DFT results

formula & symmetry & system & experimental value & theory & result \\
\hline
wurtzite AlN & - & gallium on the aluminum site (Ga(Al)), biaxial ε_∥ = +2.4% on (0001), doping level 1/36 & - & r²SCAN & substitution energy 1.93 eV \\
beta-Ge3N4 & - & - & - & GGA-PBE & volume 12.7 Å³/atom \\
rock-salt SrSe & Fm-3m & - & band gap = 3.81 eV (NaCl type, single crystal, 2 K, indirect, X conduction band to Gamma valence band) & r²SCAN+D3(BJ) & calculated band gap 2.62 eV \\
YAgO2 & P63/mmc & nitrogen on the oxygen site (N(O)), 1-in-16 replacement & - & GGA-PBEsol & substitution energy 5.00 eV \\